DFT results

When SrSn$_{2}$Te$_{3}$ (space group P$\bar{3}$m1) is calculated with OFR2, the theoretical lowest direct band-gap energy E$_{dir}$ is 0.753 eV. When C$_{4}$H$_{6}$O$_{2}$S$_{2}$ (space group P$\bar{1}$) (at 6 GPa) is calculated with HSE06+D3, the theoretical lowest direct band-gap energy E$_{dir}$ is 3.719 eV.